{"formula": "monoclinic ZrO2", "sg": "P21/c", "case": "N on O's site next to a vacancy of O, charge 0, spin 1/2, on the O site with 4 Zr at a mean 2.21 Å and the O site with 3 Zr at a mean 2.09 Å, about C1 symmetry, nucleus: Zr with 7 O at 2.06 to 2.28 Å, 3.39 Å from the atom with the most spin", "xc": "DD-PBE0 on HSE06 geometries", "remark": "not checked against measurements", "quadrupole coupling eQVzz/h of ⁹¹Zr [MHz]": -26.4}